Computed values

zinc-blende BN, Ni<sub>i</sub> diffusion, path: the lowest for long-range travel, charge +2 by HSE06 hybrid DFT (remark: a rival form or path lies close; not checked against measurements) → lowest principal value of the elastic dipole difference, saddle point minus orientation-averaged ground state (positive = expansive) -13.6 eV, ΔP<sub>2</sub> (ΔP<sub>1</sub> ≤ ΔP<sub>2</sub> ≤ ΔP<sub>3</sub>), principal values of the saddle-point elastic dipole minus the orientation-averaged ground-state dipole, positive = expansive 7.2 eV, ΔP<sub>max</sub>, largest principal elastic dipole of the transition state after subtracting the orientation-averaged ground-state dipole (positive for dilatation of the crystal) 18.6 eV
alpha-quartz GeO2 (P3121), Ca migration by the interstitial mechanism, path: the lowest for long-range travel along one line, charge +2 by r2SCAN meta-GGA (remark: not checked against measurements) → lowest principal value of the elastic dipole difference, saddle point minus orientation-averaged ground state (positive = expansive) -4.7 eV, ΔP<sub>2</sub> (ΔP<sub>1</sub> ≤ ΔP<sub>2</sub> ≤ ΔP<sub>3</sub>), principal values of the saddle-point elastic dipole minus the orientation-averaged ground-state dipole, positive = expansive -0.5 eV, ΔP<sub>max</sub>, largest principal elastic dipole of the transition state after subtracting the orientation-averaged ground-state dipole (positive for dilatation of the crystal) 5.6 eV